Simulation summary

According to rev-vdW-DF2, SiHCl3(ads) → SiHCl2(ads) + Cl(ads) on Si-terminated CoSi2(111), CH2CHCH2-precovered at 6.3 nm⁻² (simulation cell of 1.12 nm² in the surface plane) (remark: the surface itself rearranges; the search may have missed a lower arrangement of the layer; the barrier may be too low, as DFT didn't follow the whole path) has a TS Cl···Si distance (bond cleavage) of 2.83 Å, an imaginary frequency of the transition state (magnitude, rigid slab) of 119 1/cm, a Bader charge on the adsorbate in the transition state (net) of -0.52 e and a ZPE correction to the forward barrier of -0.05 eV.